NiGa2O4 in P4122, (110) surface, ending in half a plane of Ga over NiGaO4, Ga, NiGaO4, Ga, NiGaO4 and Ga, from the bulk band edges; HSE06; ionization potential: 6.8 eV
pyrite-type ZnS2, (210) facet, top layer half a plane of Zn, then S, from the bulk band edges; HSE06; ionization potential: 5.9 eV
Ba2TiSe4 in P2_1/m, (10-1) facet, top layer Ba, then Se, from the bulk band edges; r2SCAN+rVV10; ionization potential: 4.5 eV
CuRuF7 in Imma, (101) facet, top layer F, then Cu, from the bulk band edges; HSE06; ionization potential: 10.8 eV
Ba2Cu2ThS5 in C2/m, (001) facet, top layer half a plane of S, then BaS, from the bulk band edges; HSE06; ionization potential: 6.4 eV
Ag3VSe3S in R3m, (0001) facet, top layer V, then 3 Se, from the bulk band edges; HSE06; ionization potential: 4.9 eV
Ga4SnO8 in C2/m, (71-1) facet, top layer Ga4SnO8, then Ga4SnO8, from the bulk band edges; r2SCAN; ionization potential: 8.1 eV
ordered Ge0.3125Si0.6875 in P1, (001) facet, top layer Ge, then Si, Ge and Ge, from the bulk band edges; r2SCAN; ionization potential: 4.8 eV
anticotunnite Li2O, (101) facet, top layer Li2O, then Li, from the bulk band edges; r2SCAN (remark: The electron affinity lies outside the usual range, so it may be wrong); ionization potential: 2.6 eV
Gd3Y13O24 in C2, (001) facet, top layer YO2, then Y2O, from the bulk band edges; r2SCAN; ionization potential: 5.2 eV
antifluorite Rb2O in Fm-3m, (111) surface, ending in Rb over O, from the bulk band edges; HSE06 (remark: The ionisation energy lies outside the usual range, so it may be wrong); ionization potential: 2.2 eV
Au2Sb3Xe2F19 in P-1, (11-1) facet, top layer F, then F and F, from the bulk band edges; HSE06; ionization potential: 8.7 eV
MgB9N in R-3m, (01-12) facet, top layer 4 B, then 2 B, from the bulk band edges; HSE06; ionization potential: 6.6 eV
HgZnS2 in P-4m2, (100) surface, ending in ZnS over HgS, from the bulk band edges; HSE06; ionization potential: 6.1 eV
Ca3AlSb3 in Pnma, (101) facet, top layer half a plane of Ca2Sb2, then Ca, from the bulk band edges; HSE06; ionization potential: 3.3 eV
Sr4RhTaO8 in Cmmm, (010) facet, top layer 2 O, then 2 Sr, from the bulk band edges; r2SCAN; ionization potential: 2.9 eV